Simulation summary

| Formula | Symmetry | System | Functional | Remark | Result |
|---|---|---|---|---|---|
| Hf6ZrN7 | C2/m | - | HSE03 | - | electronic density of states near the Fermi level (within about 0.4 eV) 0.279 states/eV per atom |
| LaTa$_4$O$_{12}$ | Im-3m | neutral interstitial H, 34-atom simulation cell | optPBE-vdW | - | electronic density of states near the Fermi level (within about 0.4 eV) 0.392 states/eV per atom |
| Au$_3$SnSb$_2$ | I4/mmm | neutral Sb antisite on the Au site (next to 5 Sb and 1 Sn), 30-atom simulation cell | GGA-PBEsol | - | electronic density of states near the Fermi level (within about 0.4 eV) 0.437 states/eV per atom |
| MnCr$_2$WO$_8$ | Cmmm | - | r²SCAN | not the ground state | electronic density of states near the Fermi level (within about 0.4 eV) 0.233 states/eV per atom; spin polarization near E$_F$ 96.86 %; largest atomic spin magnetic moment 2.937 μ_B |
| CaLa$_4$Te$_5$ | I4/m | neutral interstitial N, 30-atom simulation cell | GGA-PBEsol | - | electronic density of states near the Fermi level (within about 0.4 eV) 0.511 states/eV per atom |
| Sr$_2$Pd$_4$PSb$_3$ | P-4m2 | S substituting for P, sublattice concentration 1/4 | v2-sregTM | - | electronic density of states near the Fermi level (within about 0.4 eV) 0.480 states/eV per atom |
| MnCo$_4$Ge$_6$ | I-42m | - | GGA-PBEsol | - | electronic density of states near the Fermi level (within about 0.4 eV) 0.425 states/eV per atom; spin polarization near E$_F$ -17.38 %; largest atomic spin magnetic moment 3.982 μ_B |
| HfRu2Si2 | I4/mmm | Ga substituting for Si, 1 in 10 | r²SCAN | - | electronic density of states near the Fermi level (within about 0.4 eV) 0.371 states/eV per atom |
| Hf$_4$FePt | P4/mcc | Ni substituting for Fe, sublattice concentration 1/4 | HSE06 | - | electronic density of states near the Fermi level (within about 0.4 eV) 0.705 states/eV per atom |
| ScNiAl$_4$ | P2$_1$/m | Hg substituting for Al (4-fold site), sublattice concentration 1/16 | r²SCAN | - | electronic density of states near the Fermi level (within about 0.4 eV) 0.316 states/eV per atom |
| Hf$_3$O | P6$_3$22 | F substituting for O, sublattice concentration 1/6 | GGA-PBEsol | - | electronic density of states near the Fermi level (within about 0.4 eV) 0.543 states/eV per atom |
| Mg$_4$Au$_3$Ge | P4/mmm | - | GGA-PBEsol | doubtful | electronic density of states near the Fermi level (within about 0.4 eV) 0.276 states/eV per atom |
| ordered Ta$_{0.375}$Nb$_{0.625}$N | P-6m2 | - | AM05 | - | electronic density of states near the Fermi level (within about 0.4 eV) 0.208 states/eV per atom |
| ordered Hf$_{0.5}$Ti$_{0.5}$Al | P4/mmm | neutral interstitial H, 32-atom simulation cell | HSE06 | - | electronic density of states near the Fermi level (within about 0.4 eV) 0.519 states/eV per atom |
| Nb$_3$Au | Pm-3n | Zr substituting for Nb, sublattice concentration 1/24 | r²SCAN | - | electronic density of states near the Fermi level (within about 0.4 eV) 1.113 states/eV per atom |
| ScIrAu$_2$ | P4/mmm | - | r²SCAN | - | electronic density of states near the Fermi level (within about 0.4 eV) 0.185 states/eV per atom |